Compound  Space group  System  Functional  Remark  Result
orthorhombic Hf0.5Zr0.5O2 between TiN(111) electrodes with 5.6 more O per nm²  -  O atom (bonded to 1 Al at 1.78 Å, 1 Hf at 2.10 Å and 1 Zr at 2.22 Å; bonded to the added Al; 3.7 Å into the orthorhombic Hf0.5Zr0.5O2 from the electrode's outer plane that the polarization points away from) at Al on Zr's site (3.1 Å into the orthorhombic Hf0.5Zr0.5O2 from the electrode's outer plane that the polarization points away from) in a stack  PBEsol ΔSCF on r2SCAN geometries  atoms' shifts narrowly missed their lab check; one small model of the interface; the oxide has a head-to-head domain wall  O 1s core-level shift relative to the same atom in the defect-free structure -0.02 eV; initial-state component of the O 1s CLS vs. the same atom in the defect-free cell -0.32 eV; screening part of the defect-induced O 1s core-level shift (same atom, with vs. without the defect) 0.30 eV
breakdown of Hf(CH2)(CH3) already adsorbed on Hf/N-terminated HfN(100) into Hf(CH3)* and CH2*  -  -  harmonic transition-state theory on r2SCAN+rVV10//rev-vdW-DF2  the same calculation in rev-vdW-DF2 missed its lab check on barriers  log10 k_fwd (s⁻¹) at 200 °C -5.7; log10 k_fwd (s⁻¹) at 300 °C -2.6; log10 k_fwd (s⁻¹) at 400 °C -0.4; log10 of the reverse reaction rate per site in s⁻¹ at unit coverages and 300 °C 10.8
4H-SiC  P63mc  Mg on Si's site next to Si on C's site, on the quasi-cubic site of C and the quasi-cubic site of Si, net spin 1 μB at charge +3 and 2 μB at charge +2  DD-r2SCAN  it has rearranged away from the named sites; one charge is never the lowest (negative U)  mass-weighted displacement ΔQ between charge states +3 and +2 4.56 amu^½ Å; ΔR_max between charge states +3 and +2 0.80 Å
gaseous ZrCl3(StBu)  -  name: (tert-butanethiolato)trichlorozirconium  binary-encounter-Bethe (BEB) theory on G0W0 levels//ωB97X-D3(BJ)  not checked against measurements  10 eV total electron ionisation (EI) cross-section 0.0728 Å²; 12 eV total electron ionisation (EI) cross-section 0.747 Å²; 15 eV total electron ionisation (EI) cross-section 4.42 Å²; 20 eV total electron ionisation (EI) cross-section 11.6 Å²; 30 eV total electron ionisation (EI) cross-section 21.2 Å²; 50 eV total electron ionisation (EI) cross-section 28.6 Å²
α-cristobalite SiO2(101) with 4.9 single silanols per nm²  -  gain peak (mostly the antisymmetric C-H stretch of CH3 bonded to Si) in the infrared difference spectrum (after less before, reacting groups only, field normal to the surface, 20 cm-1 line width) of the step O-H* + SiMe3(NMe2) → O-SiMe3* + HNMe2, 1.6 nm² cell  r2SCAN+rVV10  such values missed their lab check in r2SCAN+rVV10; the product may have lower forms  harmonic frequency 3098 cm⁻¹
TaSi2  P6222  C40 structure, in tension along [10-10], other stresses relaxed  RPBE  the same calculation in r2SCAN missed its lab check  theoretical tensile strength, taken at the first true-stress peak 22.8 GPa
intralayer N interstitial in free-standing monolayer InSe  -  -  r2SCAN+rVV10  not checked against measurements  formation energy of the neutral defect relative to gas-phase N2 2.51 eV
amorphous In2O3  -  In atom (with a share of the trapped electrons; neighbours O at 2.14, 2.22, 2.22 and 2.29 Å; nearest metal In at 3.04 Å; 1.91 Å from the defect) at an O vacancy (charge 0; the missing O was bonded to 4 In; nearest metals In at 1.9 Å, In at 2.0 Å, In at 2.4 Å, In at 2.5 Å and In at 3.6 Å)  LAK ΔSCF on r2SCAN geometries  not checked against measurements; a learned potential made the glass; it may ionize in a larger cell  ΔBE(In 3d) relative to the In mean in the defect-free film -0.33 eV
first transition state for breaking the Si-N bond of the cluster Si(NH2)F2-NHSiH3 (modelling silicon nitride) with HF2⁻ and NH4⁺ in water  -  3 further explicit waters, etchant at 1 mol/L, its parts already together, associative path; at this point: Si-F forms  ωB97M-V/SMD//B3LYP-D4  -  Wiberg bond index of the Si–N bond to the leaving group 0.81; IAO-derived charge of the silicon center 1.94 e; IAO-derived partial atomic charge on the N being displaced -1.20 e; Wiberg index for the partially formed Si-F bond 0.13
bare Cu(111)  -  Cl atom (in Cl3W; bonded to W; one of 3 alike) of the adsorbed product of the step WCl4* → WCl3* + Cl* (earlier: WCl5 dissociates at its bond to Cl), coverage 1.14 per nm²  PBEsol ΔSCF on r2SCAN+rVV10 geometries  its lab check passed, but had no case like this; the product may have lower forms  BE(Cl 2p3/2) relative to the Fermi edge with single-line experimental calibration 198.80 eV
Ru(0001), with a full layer of H in fcc hollows  -  N atom (in a molecule with no bond to the surface; bonded to H, C and N) of intact adsorbed benzotriazole, coverage 0.99 per nm²  r2SCAN ΔSCF on r2SCAN+rVV10 geometries  its lab check passed, but had no case like this; a charge-transfer final state, so the main line may lie higher  BE(N 1s) relative to the Fermi edge with single-line experimental calibration 400.67 eV
zircon-type HfO4Si  -  tin-for-hafnium substitution (Sn_Hf), charge +1, spin 1/2, about C1 symmetry, nucleus: Sn with 7 O at 2.04 to 2.22 Å, part of the defect, 2.81 Å from the atom with the most spin  DD-PBE0 on HSE06 geometries  the isotropic part lacks core polarization  Fermi contact term of the ¹¹⁹Sn hyperfine interaction 43.5 MHz; axial component b of the tin-119 hyperfine tensor (A∥ = A_iso + 2b) 2.86 MHz